Computed values

Within r²SCAN, a (10-10) slab of TiNbNi2Zn2 (about 15 Å thick, with Pt for the outermost Ni) is found to have a work function of 4.96 eV.

A (010)-oriented surface of orthorhombic gersdorffite (NiAsS) (16.8 Å film) was studied in r²SCAN+rVV10, where its work function equals 5.05 eV.